Simulation summary

Formula; Symmetry; System; Theory; Formation enthalpy [eV atom⁻¹]; expt.
Zr4SiC3; P63/mmc; -; r2SCAN meta-GGA; -0.9; -
Th3TlC; Pm-3m; -; r²SCAN+rVV10; -0.3; -
TbNiGe2; Cmcm; -; r2SCAN meta-GGA; -0.8; -
Lu12Y11NbO26(O2)11; P1; -; r2SCAN meta-GGA; -3.2; -
Hf2Ag; I4/mmm; -; GGA-PBEsol; -0.1; -
MgPd5Se; P4/mmm; -; r2SCAN meta-GGA; -0.4; -
Ta2VSe6; C2/m; no spin; r²SCAN+rVV10; -0.9; -
Sr3PtBi2; Pnma; -; r²SCAN+rVV10; -1.0; -
kagome-staircase Ni3V2O8; -; -; r²SCAN+U; -1.9; -
Li11Sr3; Immm; -; r²SCAN+rVV10; 0.0; -
SrSe2O5; P-1; -; r2SCAN meta-GGA; -1.6; -
Eu7Er8VTe16; R-3m; -; r²SCAN+rVV10; -1.6; -
C1b MnCoSb; -; -; r2SCAN meta-GGA; -0.1; -
C2H4O2SeS; Pc; -; r²SCAN+rVV10; -0.3; -
Na3Mg2SbS6; C2/m; -; HSE06 hybrid DFT; -1.1; -
Ba7U7O24; P1; -; r²SCAN+U; -3.5; -
Tl3VO4; Imm2; -; r²SCAN+rVV10; -1.7; -
Ni3Ge2; R-3m; -; r2SCAN meta-GGA; -0.3; -
HfTi12Sn3O32; C2; -; r²SCANh; -3.1; -
ZrCu6Si2; P4/mmm; -; r²SCAN+rVV10; -0.3; -
TbMn4Al8; I4/mmm; -; r2SCAN meta-GGA; -0.4; -
luzonite-type Ga3AlAs4; -; -; r2SCAN meta-GGA; -0.5; -
La8MnIr24Ga15; Cmm2; -; r2SCAN meta-GGA; -0.7; -
Ag2MgGeSe4; I-4; -; HSE06 hybrid DFT; -0.6; -
Ca3Cu2Ge3O12; Ia-3d; -; r²SCAN+rVV10; -2.1; -
zinc-blende GaN; F-43m; -; r2SCAN meta-GGA; -0.6; GaN (P63mc): formation enthalpy = -37.7 kcal/mol (N2 equilibrium pressure)
CaTa2Ru3; P-3m1; -; r2SCAN meta-GGA; -0.2; -
ScGa15Te8Se32; I-4; -; HSEsol; -0.6; -
Fe4GeAs3; Pm; -; r2SCAN meta-GGA; -0.1; -
Tb(SeO3)Cl; Pnma; -; HSE06 hybrid DFT; -2.1; -
Na2Ba6Nb2O9(PO4)2; P-3m1; -; HSE06 hybrid DFT; -2.9; -
Ag(SeO3)Br; P-1; -; r²SCAN+rVV10; -0.5; -